DFT results

1. Fe2CoNiB2 (Fmm2): PET-OMat-S (machine-learned potential) V/N 8.8 Å³/atom